{"formula": "scheelite-type NaBiMo₂O₈", "sg": "I4̄, no. 82", "xc": "r²SCAN+rVV10", "volume [Å³ per atom]": 13.0}
{"formula": "Ca₃Mn₂N₂F₄", "sg": "Immm, no. 71", "xc": "DFT-HSE06", "volume [Å³ per atom]": 13.9}